gas-phase dissociation AlH2(NHtBu) → AlH2 + NHtBu / ωB97M-V//ωB97X-D3(BJ) (remark: not checked against measurements) / ΔE_diss(0 K) 4.44 eV